Computed values

ZnF$_2$(110), ligand transfer F* + Hacac → acac* + HF, which hands acac to a top Zn atom (originally bonded to 5 F), 1.65 nm² surface cell; RPBE//r2SCAN+rVV10 (remark: r2SCAN+rVV10 missed its lab check on barriers; a lower path may exist); intrinsic barrier from the adsorbed state: 0.96 eV; relative energy of the transition state, with the separated reactants as zero: 0.81 eV; backward barrier from the adsorbed product state: 0.06 eV
α-cristobalite SiO$_2$(101) surface with 4.9 single silanols/nm², etch step (*O)3Si(SH) + HCl(g) → (*O)3SiCl + H2S(g) (HCl replacing SH), 1.63 nm² surface cell; HSE06-D3(BJ)//r2SCAN+rVV10 with a CCSD(T) cluster correction (remark: r2SCAN+rVV10 missed its lab check on barriers; a higher saddle may lie on the way; a lower path may exist; the saddle covers only a later part of the step); ΔE‡ relative to the adsorbed reactants: 1.51 eV; overall activation barrier including desorption (largest uphill energy difference from any state to a later one): 1.51 eV
amorphous gallium zinc oxide with an atomic Ga:Zn ratio of 2:1, Ga atom (bonded to 4 O at 1.79 to 1.88 Å), pristine structure from quench run 7; r2SCAN with semicore states (remark: such values missed their lab check; a learned potential made the glass); ⁷¹Ga QCC (C_Q): 20.1 MHz
zinc-blende ZnS [F$\bar{4}$3m], Br$_{\mathrm{i}}$ diffusion, path: the lowest for long-range travel, charge +1; DFT-r2SCAN (remark: not checked against measurements); energy barrier to migration with the cell volume changed hydrostatically by -1.5%: 0.837 eV; energy barrier to migration with the cell volume changed hydrostatically by +1.5%: 0.860 eV; minimum hopping barrier among orientations at ε$_{biaxial}$ = -2% in the (001) plane: 0.812 eV; minimum hopping barrier among orientations at ε$_{biaxial}$ = +2% in the (001) plane: 0.876 eV; migration energy at -1% strain under uniaxial stress along [110], most favorable orientation: 0.869 eV; migration energy at +1% strain under uniaxial stress along [110], most favorable orientation: 0.876 eV